Simulation summary

Q: What does PBEsol + Landauer transport give for Ni substituting for Si at the (011) twin boundary in C54 TiSi2 (0.88 solute atoms per nm², with a the shortest axis and c the longest) (remark: the same calculation in r2SCAN missed its lab check on pure metals' clean boundaries; may not be converged)?
A: The solute-induced increase in specific grain boundary resistance is 0.319 fΩ m², the RA product is 1.10 fΩ m², the ⟨R⟩, average electron reflection probability is 40.2 % and the area-normalized Landauer conductance is 0.3653 ×10¹⁵ S/m².

Task: estimate the LAK + Landauer transport result for C impurity at the bcc Mo Σ5 (210)[001] symmetric tilt GB (interstitial, 1.13 solute atoms per nm²) (remark: the same calculation in r2SCAN missed its lab check on pure metals' clean boundaries; may not be converged).
Answer: solute-induced increase in specific grain boundary resistance -0.001 fΩ m², RA product 0.990 fΩ m², ⟨R⟩, average electron reflection probability 53.6 % and area-normalized Landauer conductance 0.5414 ×10¹⁵ S/m²

Task: estimate the PBEsol + Landauer transport result for Ru at the Σ = 9 (221)[1-10] symmetric tilt grain boundary in fcc Cu (substituting for Cu, 5.21 solute atoms per nm²) (remark: the same calculation in r2SCAN missed its lab check on pure metals' clean boundaries; the solute hardly binds there; the solute's site lies off the boundary plane; may not be converged).
Answer: solute-induced increase in specific grain boundary resistance 0.364 fΩ m², RA product 0.610 fΩ m², ⟨R⟩, average electron reflection probability 41.1 % and area-normalized Landauer conductance 0.6730 ×10¹⁵ S/m²

Task: estimate the PBEsol + Landauer transport result for O at the asymmetric 22° grain boundary (10 -9 -1 7)/(5 -11 6 7) in hcp Ru (lowest arrangement found, 1.69 solute atoms per nm²) (remark: the same calculation in r2SCAN missed its lab check on pure metals' clean boundaries; the solute changed the boundary's structure).
Answer: solute-induced increase in specific grain boundary resistance 0.057 fΩ m², RA product 0.725 fΩ m², mean electron reflection probability for incidence from the (10 -9 -1 7) grain 52.8 %, mean electron reflection probability for incidence from the (5 -11 6 7) grain 54.0 % and area-normalized Landauer conductance 0.7366 ×10¹⁵ S/m²

Task: estimate the PBEsol + Landauer transport result for O_i at the 52.2° Σ75 (3 -4 0)/(2 -11 10) asymmetric GB in NiAl (CsCl type) (site ranked 17 of 141 from the most stable by a learned potential, 0.81 solute atoms per nm²) (remark: the same calculation in r2SCAN missed its lab check on pure metals' clean boundaries; may depend on the cell's size; may not be converged).
Answer: solute-induced increase in specific grain boundary resistance 0.042 fΩ m², RA product 0.731 fΩ m², mean electron reflection probability for incidence from the (3 -4 0) grain 42.8 %, mean electron reflection probability for incidence from the (2 -11 10) grain 43.3 % and area-normalized Landauer conductance 0.5889 ×10¹⁵ S/m²

Task: estimate the r²SCAN + Landauer transport result for Ti substituting for Cu at the (211) twin boundary in θ-CuAl2 (2.71 solute atoms per nm²) (remark: this method missed its lab check on pure metals' clean boundaries; may include another fault beside the boundary; a lower, rearranged form isn't counted; the solute changed the boundary's structure; may not be converged).
Answer: solute-induced increase in specific grain boundary resistance 0.229 fΩ m², RA product 1.14 fΩ m², ⟨R⟩, average electron reflection probability 52.1 % and area-normalized Landauer conductance 0.4557 ×10¹⁵ S/m²

Q: What does r²SCAN + Landauer transport give for Cl substituting for Ru at the Σ5 (210)[001] symmetric tilt grain boundary in CsCl-type RuAl (0.84 solute atoms per nm²) (remark: this method missed its lab check on pure metals' clean boundaries; may not be converged)?
A: The solute-induced increase in specific grain boundary resistance is 0.25 fΩ m², the RA product is 2.06 fΩ m², the ⟨R⟩, average electron reflection probability is 73.4 % and the area-normalized Landauer conductance is 0.3560 ×10¹⁵ S/m².

Task: estimate the PBEsol + Landauer transport result for Sc substituting for Al at the Σ5 (310)[001] symmetric tilt grain boundary in L12 Al3Sc (1.89 solute atoms per nm²) (remark: the same calculation in r2SCAN missed its lab check on pure metals' clean boundaries; may not be converged).
Answer: solute-induced increase in specific grain boundary resistance 0.17 fΩ m², RA product 1.93 fΩ m², ⟨R⟩, average electron reflection probability 52.9 % and area-normalized Landauer conductance 0.2738 ×10¹⁵ S/m²

Task: estimate the LAK + Landauer transport result for Si-for-Ni substitution at the (101) twin boundary of MnP-structure NiSi (0.99 solute atoms per nm²) (remark: the same calculation in r2SCAN missed its lab check on pure metals' clean boundaries; a lower structure may exist; may not be converged).
Answer: solute-induced increase in specific grain boundary resistance -0.15 fΩ m², RA product 1.60 fΩ m², ⟨R⟩, average electron reflection probability 49.7 % and area-normalized Landauer conductance 0.3107 ×10¹⁵ S/m²

Q: What does LAK + Landauer transport give for a symmetric [1-10] tilt grain boundary on the (112) plane of C11b MoSi2 containing Cl in place of Si (2.44 solute atoms per nm²) (remark: the same calculation in r2SCAN missed its lab check on pure metals' clean boundaries; may not be converged; sensitive to the cell, as the crystal has few channels)?
A: The solute-induced increase in specific grain boundary resistance is 0.8 fΩ m², the RA product is 17.1 fΩ m², the ⟨R⟩, average electron reflection probability is 66.6 % and the area-normalized Landauer conductance is 0.03886 ×10¹⁵ S/m².

Task: estimate the PBEsol + Landauer transport result for O at the Σ9 (221)[1-10] symmetric tilt grain boundary in fcc Rh (interstitial, 4.62 solute atoms per nm²) (remark: the same calculation in r2SCAN missed its lab check on pure metals' clean boundaries; the solute changed the boundary's structure; may not be converged).
Answer: solute-induced increase in specific grain boundary resistance 0.138 fΩ m², RA product 0.545 fΩ m², ⟨R⟩, average electron reflection probability 55.0 % and area-normalized Landauer conductance 1.009 ×10¹⁵ S/m²

Task: estimate the r²SCAN + Landauer transport result for Al at the Σ5 (310)[001] symmetric tilt grain boundary in fcc Ir (substituting for Ir, 1.07 solute atoms per nm²) (remark: this method missed its lab check on pure metals' clean boundaries; may not be converged).
Answer: solute-induced increase in specific grain boundary resistance 0.045 fΩ m², RA product 0.835 fΩ m², ⟨R⟩, average electron reflection probability 63.0 % and area-normalized Landauer conductance 0.7554 ×10¹⁵ S/m²